DFT results

Al$_2$GeTe in I$\bar{4}$2d / r2SCAN+rVV10 (remark: no self-trapped carrier was found) / E$_{ST}$ (hole): 0.00 eV
CuIn$_3$Sb$_2$Te$_2$ in P$\bar{4}$m2 / r2SCAN+rVV10 (remark: no self-trapped carrier was found) / E$_{ST}$ (hole): 0.00 eV
BaYCuS3 in Cmcm / DFT-r2SCAN (remark: no self-trapped carrier was found) / E$_{ST}$ (hole): 0.00 eV
Cu$_2$BeSnTe$_4$ in I$\bar{4}$ / DFT-r2SCAN (remark: no self-trapped carrier was found) / E$_{ST}$ (hole): 0.00 eV
Ti(CO$_3$)$_2$ in Pa$\bar{3}$ / r2SCAN+rVV10 / E$_{ST}$ (hole): 0.538 eV / hole polaron level above the VBM: 1.70 eV
KHoS$_2$ in R$\bar{3}$m / DFT-r2SCAN (remark: no self-trapped carrier was found) / E$_{ST}$ (hole): 0.00 eV
Ag$_2$InGaO$_4$ in P2/m / r2SCAN+rVV10 (remark: no self-trapped carrier was found) / E$_{ST}$ (hole): 0.00 eV
Ba$_2$YInTe$_5$ in Cmc2$_1$ / DFT-r2SCAN (remark: no self-trapped carrier was found) / E$_{ST}$ (hole): 0.00 eV
Ga4GeSb2Se in I-4 / DFT-r2SCAN (remark: no self-trapped carrier was found) / E$_{ST}$ (hole): 0.00 eV
Li$_2$ZnF$_4$ in P4$_1$22 / DFT-r2SCAN / E$_{ST}$ (hole): 1.58 eV / hole polaron level above the VBM: 3.44 eV / energy barrier for small-polaron hopping of holes: 0.51 eV
β-NaFeO2-type CdGeN$_2$ / DFT-r2SCAN (remark: no self-trapped carrier was found) / E$_{ST}$ (hole): 0.00 eV
RbBiClF3 in Pbca / DFT-r2SCAN / E$_{ST}$ (hole): 1.39 eV / hole polaron level above the VBM: 3.30 eV / energy barrier for small-polaron hopping of holes: 0.582 eV
3R-CuInO$_2$ / DFT-r2SCAN (remark: no self-trapped carrier was found) / E$_{ST}$ (hole): 0.00 eV
K$_5$P$_3$O$_{10}$ in C2/c / r2SCAN+rVV10 / E$_{ST}$ (hole): 0.991 eV / hole polaron level above the VBM: 2.31 eV
pseudobrookite Sc$_2$TiO$_5$ / DFT-r2SCAN / E$_{ST}$ (hole): 0.584 eV / hole polaron level above the VBM: 1.93 eV
Cu$_2$InBS$_4$ in I$\bar{4}$ / DFT-r2SCAN (remark: no self-trapped carrier was found) / E$_{ST}$ (hole): 0.00 eV